First-principles data

Compound & Symmetry & Case & Functional & Remark & Result \\
\hline
fluorinated α-Al2O3(0001), with 15.3 F per nm² & - & reaction Al(CH3COO)2* + F* → Al vacancy + AlF(CH3COO)2(g) at a top Al atom (originally bonded to 3 O and 3 F), 1.37 nm² cell & r²SCAN+rVV10 & not checked against measurements & energy change on desorption of the etch product 3.00 eV \\
Ir/ML-WS$_2$ (single adatom) at 3% biaxial tension & - & - & r²SCAN+rVV10 & - & adatom–S bond length (shortest) at the most stable site 2.24 Å; height above the topmost atom of the clean surface at the most stable adsorption site 1.10 Å; Bader charge at the lowest-energy site 0.15 e; magnitude of the adatom's Hirshfeld magnetic moment (spin only) at the lowest-energy site 0.64 μB \\
HfO$_2$($\bar{1}$11) (monoclinic, fluorinated, F coverage 18.3 nm⁻²) & - & Zr atom (bonded to 3 N and 5 C, and to F of the surface) of intact adsorbed ZrCp(NMe2)3, coverage 0.76 per nm² & HSE06 ΔSCF on r²SCAN+rVV10 geometries & not checked against measurements; the surface is metastable, as it has a lower form; partly dissociated, with a bond stretched by over 18%; a bond of the surface opens; less sure for a transition metal in a compound & ΔE$_B$ Zr 3d5/2 relative to ZrCp(NMe2)3 in the gas phase, Zr with 3 N and 5 C neighbours 2.05 eV \\
surface reaction Al(CH$_3$)$_3$(a) → Al(CH$_3$)$_2$(a) + CH$_3$(a) on Al-terminated Al$_3$Ta(110) with Ta preadsorbed at 17.9 atoms nm⁻² & - & 1.4 nm² cell & r²SCAN+rVV10//rev-vdW-DF2 & the same calculation in rev-vdW-DF2 missed its lab check on clean surfaces' barriers; no saddle, as the path falls straight to the products & energy at the proposed path's maximum minus that of the non-interacting adsorbed products 1.31 eV; E$_{max}$(proposed path) − E(gas-phase reactant) -3.48 eV \\
V_Si near the Si$_2$N$_2$O/Si(001) interface & - & 3.5 Å into the Si from interface 2, at a site bonded to 4 Si & HSE06 & one site in one model; the carrier is trapped on other atoms nearby & spin-only total magnetic moment of the supercell, charge state -1 1 μB; nearest Si–Si spacing across the vacancy for q = -1 2.44 Å; peak single-atom spin from Hirshfeld population analysis, on Si, in the -1 charge state 0.39 μB \\
elementary step AlH(CH$_3$)$_2$* → AlH(CH$_3$)* + CH$_3$* over the Al/Co termination of CoAl(110) after deposition of 14.3 Al atoms per nm² & - & 0.91 nm² cell & optB88-vdW//rev-vdW-DF2 & this method puts whole depositions too far uphill; it may split as it lands & reaction energy with each species adsorbed separately -0.22 eV \\
rock salt MgO & - & Ti–N complex (Ti$_{\mathrm{Mg}}$–N$_{\mathrm{O}}$), charge +1, atom: O with 1 Ti at 2.04 Å and 5 Mg at 2.12 to 2.20 Å, 2.0 Å from the defect & PBEsol ΔSCF on r²SCAN geometries & such values missed their lab check & binding-energy shift of the O 1s photoemission peak from its position in the defect-free material 0.74 eV \\
wurtzite ZnO(10$\bar{1}$0) hydroxylated to 3.0 terminal and 3.0 bridging OH plus 3.0 adsorbed H$_2$O per nm² & - & Mg atom (in C5H5Mg; bonded to 5 C, and to 3 O of the surface) of the adsorbed product of the step O-H* + MgCp2 → O-Mg(C5H5)* + CpH, coverage 0.75 per nm² & HSE06 ΔSCF on r²SCAN+rVV10 geometries & its lab check passed, but had no case like this; its calibration, in a metal, may not carry over; the product may have lower forms & binding energy E$_b$ of the magnesium 2p3/2 level with respect to the vacuum level of the surface without adsorbates (calibrated to one measured line) 54.94 eV \\
aqueous HF plus H$_3$O⁺ etching step breaking the Si-O bond of Si(C$_2$H$_5$)(CH$_3$)$_2$-OSiH$_3$ (silylated oxide or low-k film cluster model) & - & 3 further explicit waters, etchant at 1 mol/L, its parts already together, direct path with no adduct & r²SCAN-D4/SMD//B3LYP-D4 & this method missed its lab check & ΔG$_{RC}$ relative to isolated reactants (T = 25 °C) 30.4 kJ mol⁻¹; Gibbs free energy of the transition state (Si–F formation, Si–O cleavage, 3 H transfers) relative to the separated reactants at 25 °C 86.1 kJ mol⁻¹; Gibbs free energy change from the separated reactants to the product complex at 25 °C 11.7 kJ mol⁻¹ \\
amorphous indium-gallium oxide (1:2 In:Ga) & - & In atom (bonded to 6 O; 3.62 Å from the defect) at an O vacancy with one H 2.7 Å away (charge -1; as H on metal; the missing O was bonded to 1 In and 2 Ga; the metals nearest to the vacant site are Ga at 0.8 Å, In at 2.3 Å, Ga at 2.8 Å, Ga at 3.2 Å and Ga at 3.5 Å) & r2SCAN & such values missed their lab check, which had only other elements; a learned potential made the glass; metals trap two of the electrons, and in HSE06 such forms are almost never as stable as charge +1 & ¹¹⁵In quadrupolar coupling constant C_Q 142 MHz; asymmetry parameter η of the electric field gradient tensor 0.73 \\
polar orthorhombic (Pca21) HfO2 with Y on 9.38% of the cation sites and V on 9.38% of the cation sites & - & stress-free, one quasi-random Hf26Y3V3O64 cell, uniform polarization reversal with the polar and spacer layers swapping roles & r²SCAN+rVV10 & - & mean anion displacement relative to the cations 0.471 Å; effective charge of an anion over its travel -1.97 e \\
4H-CSi & - & Sc–P complex (Sc$_{\mathrm{Si}}$–P$_{\mathrm{Si}}$), 4H polytype, charge 0, on the Si site with 4 C at 1.88 to 1.89 Å, atom: Sc with 4 C at 2.10 to 2.14 Å, part of the defect & HSE06 ΔSCF on r²SCAN geometries & such values missed their lab check, which had only other elements & ΔE$_B$(Sc 2p) relative to Sc_Si (q = -1) 0.50 eV \\
w-AlN & - & Ti incorporated on the Al sublattice (Ti$_{\mathrm{Al}}$), charge 0, spin 1/2, about Cs symmetry, nucleus: Al with 4 N at 1.87 to 1.90 Å, 3.13 Å from the atom with the most spin, mean of 2 alike & PBEsol on HSE06 geometries & - & site spin magnetisation (Voronoi-cell integration) 0.004 electrons \\
amorphous In-Ga-Zn-O (In:Ga:Zn = 4:1:1) & - & In atom (bonded to 5 O; to 6 O without the defect; 2.18 Å from the defect) at an O vacancy with one H 2.9 Å away (charge -1; as H on metal; the missing O was bonded to 3 In and 1 Zn; the metals nearest to the vacant site are In at 1.9 Å, In at 2.1 Å, Zn at 2.2 Å, In at 2.2 Å and In at 3.6 Å) & LAK on r²SCAN geometries & such values missed their lab check, which had only other elements; a learned potential made the glass; it may ionize in a larger cell; metals trap two of the electrons, and in HSE06 such forms are almost never as stable as charge +1 & ¹¹⁵In quadrupolar coupling constant C_Q 191 MHz \\
Pt(111)/w-Al$_{0.67}$Sc$_{0.33}$N(0001)/Pt(111) capacitor in short circuit & - & 8 cation planes thick, ordered alloy with zigzag chains of the rarer cation, fcc Pt strained to fit the film, abrupt single-domain model, with Al in place of the metal of the electrode's first plane at its top interface, polarized away from the top interface & PBEsol on r²SCAN+rVV10 geometries & not checked against measurements; an electrode reconstructed & ΔΦ$_{Bn}$ at the top interface vs. the unmodified interface 0.25 eV \\
β-Ga$_2$O$_3$ & - & vacancy–Be complex (V$_{\mathrm{O}}$–Be$_{\mathrm{Ga}}$), charge 0, spin 1/2, on the Ga site with 4 O at a mean 1.84 Å and the O site with 3 Ga at a mean 1.91 Å, about Cs symmetry, nucleus: O with 4 Ga at 1.88 to 2.07 Å, 2.06 Å from the atom with the most spin & r²SCAN on HSE06 geometries & this charge is never the stable one; in a test radical the isotropic part was over 25% off the all-electron value & a$_{iso}$(¹⁷O) -139 MHz; anisotropic part b of the ¹⁷O hyperfine interaction (A∥ = a$_{iso}$ + 2b) -9.48 MHz \\
TaC & Fm-3m & Be migration by the vacancy mechanism, on Ta's site, paired with a vacancy of Ta & r2SCAN & not checked against measurements; the lowest pair isn't fully relaxed & vacancy–solute binding energy, positive for attraction -0.10 eV \\
rutile GeO$_2$ & P4$_2$/mnm, tetragonal & N–As complex (N$_{\mathrm{O}}$–As$_{\mathrm{Ge}}$), charge +1, spin 1/2, about Cs symmetry, nucleus: O with 3 Ge at 1.87 to 1.91 Å, 2.69 Å from the atom with the most spin, mean of 2 alike & HSE06 & - & a$_{iso}$(¹⁷O) -5.28 MHz; anisotropic part b of the ¹⁷O hyperfine interaction (A∥ = a$_{iso}$ + 2b) -3.46 MHz; e²qQ/h for ¹⁷O 7.92 MHz; η$_Q$ 0.11; site spin magnetisation (Voronoi-cell integration) 0.018 electrons; l = 0 projected spin population in the atom's PAW sphere 0.001 electrons \\
monoclinic ZrO2 & P21/c & La on Zr's site next to Ti on Zr's site, charge -2, spin 1/2, about C1 symmetry, nucleus: Ti with 7 O at 1.92 to 2.66 Å, part of the defect and with the most spin & PBEsol on HSE06 geometries & transition-metal guests' couplings missed their lab check; much of the isotropic part may be the PAW potential's error; the orbital term is left out, and may be large & ⁴⁷Ti Fermi contact term a$_{iso}$ 31.4 MHz \\
V_Ge near the HfO$_2$/Ge(001) interface & - & 3.2 Å into the Ge from interface 1, the upper (001) face of Ge against HfO2, at a site bonded to 4 Ge & TASK & one site in one model; includes a wider rearrangement of the stack; an unsure charge correction; the same calculation in HSE06 missed its lab check & (+2/+1) charge transition level above the Ge VBM 0.51 eV \\
AlCl3(ads) → AlCl2(ads) + Cl(ads) on Al-terminated Ni2Al3(10-11) & - & - & rev-vdW-DF2 & this method missed its lab check & activation barrier relative to the adsorbed reactant 0.48 eV; transition-state level on the energy profile, with the gas-phase reactant as zero -2.08 eV \\
α-cristobalite SiO2(101) with 4.9 single silanols per nm² & - & reaction O-Ta(NMe2)4* → O-Ta(NMe2)2(NMeCH2)* + HNMe2 (hydrogen transfer between ligands; following O-H* + Ta(NMe2)5 → O-Ta(NMe2)4* + HNMe2; the grafted Ta is bonded to one O of the surface), 1.63 nm² cell & HSE06-D3(BJ)//r²SCAN+rVV10 with a ωB97M-V cluster correction & not checked against measurements & energy of the separated products relative to the initial state 1.20 eV; ΔE$_{rxn}$ to the adsorbed products, prior to product desorption 0.68 eV; desorption energy E$_{des}$ of the gaseous product 0.53 eV \\
Si(100)-(2×1):H,NH$_2$ with one of each on every dimer and all NH$_2$ along the same edge of the row & - & F atom (in CHF2; bonded to C; accepting an H bond from N; one of 2 alike) of reacted CF2 (turned into CHF2 (with H from the slab, on N)), coverage 0.85 per nm² & PBEsol ΔSCF on r²SCAN+rVV10 geometries & other products may be lower & binding energy E$_b$ of the fluorine 1s level with respect to the vacuum level of the surface without adsorbates (calibrated to one measured line) 691.00 eV \\
amorphous indium-zinc oxide (1:5 In:Zn) & - & O atom (bonded to 1 In and 3 Zn; 2.22 Å from the defect) at an O vacancy (charge 0; the missing O was bonded to 4 Zn; nearest metals Zn at 1.6 Å, Zn at 1.7 Å, Zn at 1.8 Å, Zn at 2.0 Å and Zn at 3.4 Å) & LAK on r²SCAN geometries & such values missed their lab check; a learned potential made the glass & nuclear quadrupole coupling constant C_Q of ¹⁷O 1.69 MHz \\